Computed values

TiVRu2 (Fm-3m) by LDA → energy of mixing from VRu and TiRu in the Pm-3m structure 14.54 meV/atom